Calculated properties

Within LAK, cubic Fe3Mo (No. 223) (at the lattice parameters of CrFe3) (remark: doubtful) is found to have an electronic DOS in a window of about ±0.2 eV centered on the Fermi energy of 0.228 states/eV per atom, an electron spin polarization in an energy window around E_F of -66.54 % and a largest local magnetic moment (spin contribution) of 2.666 μB.
orthorhombic Hf2Co3NiSi4 (No. 21) was studied in GGA-PBEsol, where its electronic DOS in a window of about ±0.2 eV centered on the Fermi energy equals 0.603 states/eV per atom, its isotropic shear modulus μ (Hill approximation) equals 103.8 GPa, its VRH Young's modulus equals 265.7 GPa, its Poisson's ratio (Hill) equals 0.280, its polycrystalline P-wave velocity equals 6.152 km/s and its speed of sound (shear waves, polycrystal) equals 3.400 km/s.
Within AM05, rhombohedral Ta2Mo5 (No. 166) ((10-10) plane strained biaxially by +2%) is found to have an electronic DOS in a window of about ±0.2 eV centered on the Fermi energy of 0.473 states/eV per atom.
monoclinic HfZr3Ni2Ge2Si2 (No. 8) (at p = 10 GPa) was studied in HSE, where its electronic DOS in a window of about ±0.2 eV centered on the Fermi energy equals 0.402 states/eV per atom.
Within rVV10, rhombohedral Y2Sb2Te3 (No. 166) is found to have an electronic DOS in a window of about ±0.2 eV centered on the Fermi energy of 1.089 states/eV per atom, an isotropic shear modulus μ (Hill approximation) of 6.23 GPa, a VRH Young's modulus of 17.11 GPa, an elastic tensor component C11 of 39.48 GPa, an elastic tensor component C12 of 22.47 GPa and an elastic tensor component C13 of 9.13 GPa.
orthorhombic Mn3Cu2Zn3 (No. 71) was studied in GGA-PBEsol, where its electronic DOS in a window of about ±0.2 eV centered on the Fermi energy equals 0.708 states/eV per atom, its electron spin polarization in an energy window around E_F equals -10.28 % and its largest local magnetic moment (spin contribution) equals 3.053 μB.
orthorhombic MoAs2 (No. 36) ((001) plane strained biaxially by -2%) was studied in HSE, where its electronic DOS in a window of about ±0.2 eV centered on the Fermi energy equals 0.086 states/eV per atom.
Within GGA-PBEsol, Ag3Sn (P63/mmc) (+0.8% biaxial strain in the (10-10) plane) (remark: doubtful) is found to have an electronic DOS in a window of about ±0.2 eV centered on the Fermi energy of 0.272 states/eV per atom.
Within optB88-vdW, tetragonal NbAu (No. 123) ((001) plane strained biaxially by -1%) is found to have an electronic DOS in a window of about ±0.2 eV centered on the Fermi energy of 0.910 states/eV per atom, an average electron speed at the Fermi level of 5.259 10⁵ m/s and a direction-averaged in-plane stress σ_ip (positive for tension) of -1.426 GPa.
Within r²SCAN, monoclinic PdPtTi2 (No. 6) is found to have an electronic DOS in a window of about ±0.2 eV centered on the Fermi energy of 0.884 states/eV per atom and an average electron speed at the Fermi level of 3.403 10⁵ m/s.
Within HISS, orthorhombic La2Hg6SiGe (No. 38) is found to have an electronic DOS in a window of about ±0.2 eV centered on the Fermi energy of 0.212 states/eV per atom.
Within PBEsol+SOC, tetragonal MnCo5Ga2 (No. 139) is found to have an electronic DOS in a window of about ±0.2 eV centered on the Fermi energy of 0.825 states/eV per atom, a largest local magnetic moment (spin contribution) of 2.819 μB and a maximum on-site orbital magnetic moment (absolute value) of 0.069 μB.
Within WC, orthorhombic La4Au3Pb (No. 25) is found to have an electronic DOS in a window of about ±0.2 eV centered on the Fermi energy of 0.964 states/eV per atom.
Within TM, monoclinic HfVS4 (No. 12) is found to have an electronic DOS in a window of about ±0.2 eV centered on the Fermi energy of 0.388 states/eV per atom, an electron spin polarization in an energy window around E_F of 91.72 % and a largest local magnetic moment (spin contribution) of 1.096 μB.
Within GGA-PBEsol, hexagonal UCuSn (No. 194) ((0001) plane strained biaxially by +3%) is found to have an electronic DOS in a window of about ±0.2 eV centered on the Fermi energy of 1.302 states/eV per atom, an electron spin polarization in an energy window around E_F of 39.39 %, a largest local magnetic moment (spin contribution) of 2.076 μB, a strain-induced change in total energy of 19.15 meV/atom and a direction-averaged in-plane stress σ_ip (positive for tension) of 5.182 GPa.
Within GGA-PBEsol, tetragonal Ru2CoPt4Cu (No. 123) ((001) plane strained biaxially by -1%) is found to have an electronic DOS in a window of about ±0.2 eV centered on the Fermi energy of 1.144 states/eV per atom, an electron spin polarization in an energy window around E_F of -6.26 %, a largest local magnetic moment (spin contribution) of 1.819 μB, a uniaxial magnetocrystalline anisotropy constant K_u (positive for easy axis) of -1.770 MJ/m³, an orbital contribution to the magnetic moment of the most magnetic element of 0.041 μB and a strain-induced change in total energy of 3.581 meV/atom.
tetragonal V2TaMn3 (No. 123) was studied in MN12-L, where its electronic DOS in a window of about ±0.2 eV centered on the Fermi energy equals 0.259 states/eV per atom.
Within r2SCAN+rVV10, trigonal AlSbSe2Te (No. 156) is found to have an electronic DOS in a window of about ±0.2 eV centered on the Fermi energy of 0.031 states/eV per atom.
tetragonal NiPtAl2 (No. 123) (+3% shear deformation between [100] and [001]) was studied in vdW-DF2, where its electronic DOS in a window of about ±0.2 eV centered on the Fermi energy equals 0.430 states/eV per atom, its average electron speed at the Fermi level equals 6.667 10⁵ m/s, its strain-induced change in total energy equals 2.755 meV/atom and its shear stress σ_s equals 2.058 GPa.
cubic PbVO3 (No. 221) was studied in LDA, where its electronic DOS in a window of about ±0.2 eV centered on the Fermi energy equals 0.361 states/eV per atom and its electron spin polarization in an energy window around E_F equals 11.95 %.
MgTiGa2 (P4/mmm) was studied in r²SCAN, where its electronic DOS in a window of about ±0.2 eV centered on the Fermi energy equals 0.343 states/eV per atom, its average electron speed at the Fermi level equals 5.688 10⁵ m/s, its isotropic shear modulus μ (Hill approximation) equals 67.77 GPa, its VRH Young's modulus equals 163.8 GPa, its elastic tensor component C11 equals 179.9 GPa and its elastic tensor component C12 equals 34.47 GPa.
trigonal Hf2MoSiC4 (No. 156) was studied in GGA-PBEsol, where its electronic DOS in a window of about ±0.2 eV centered on the Fermi energy equals 0.354 states/eV per atom.
Within r²SCAN, tetragonal MnAgGa2Te4 (No. 121) is found to have an electronic DOS in a window of about ±0.2 eV centered on the Fermi energy of 0.335 states/eV per atom, an electron spin polarization in an energy window around E_F of -35.75 %, an elastic tensor component C11 of 53.06 GPa, an elastic tensor component C12 of 31.12 GPa, an elastic tensor component C13 of 34.47 GPa and an elastic tensor component C33 of 45.61 GPa.
Within GGA-PBEsol, orthorhombic FeCo2Pd5 (No. 65) is found to have an electronic DOS in a window of about ±0.2 eV centered on the Fermi energy of 1.215 states/eV per atom, an electron spin polarization in an energy window around E_F of -72.57 % and a largest local magnetic moment (spin contribution) of 3.068 μB.
Ru2IrO6 (P-3m1) (-1.6% biaxial strain in the (0001) plane) was studied in r²SCAN, where its electronic DOS in a window of about ±0.2 eV centered on the Fermi energy equals 0.366 states/eV per atom, its strain-induced change in total energy equals 5.685 meV/atom and its direction-averaged in-plane stress σ_ip (positive for tension) equals -5.282 GPa.
Within r²SCAN, tetragonal WCuNi6 (No. 123) is found to have an electronic DOS in a window of about ±0.2 eV centered on the Fermi energy of 0.755 states/eV per atom.
hexagonal Ti6CuTe2 (No. 189) (at the lattice parameters of Zr6CuTe2) was studied in SG4, where its electronic DOS in a window of about ±0.2 eV centered on the Fermi energy equals 1.017 states/eV per atom.
tetragonal Ba2CuO2Cl2 (No. 139) (at the lattice parameters of Sr2CuO2Cl2) was studied in LDA, where its electronic DOS in a window of about ±0.2 eV centered on the Fermi energy equals 0.122 states/eV per atom.
tetragonal Ge3C2 (No. 119) was studied in rev-vdW-DF2, where its electronic DOS in a window of about ±0.2 eV centered on the Fermi energy equals 0.277 states/eV per atom.
tetragonal Ti2MoPt (No. 123) was studied in HSE, where its electronic DOS in a window of about ±0.2 eV centered on the Fermi energy equals 0.547 states/eV per atom and its average electron speed at the Fermi level equals 4.207 10⁵ m/s.
Within SCAN+rVV10, Ti5TeS3 (Cm) is found to have an electronic DOS in a window of about ±0.2 eV centered on the Fermi energy of 0.722 states/eV per atom.
Within SCAN, cubic LaTiO3 (Pm-3m) (at 16 GPa) is found to have an electronic DOS in a window of about ±0.2 eV centered on the Fermi energy of 0.369 states/eV per atom.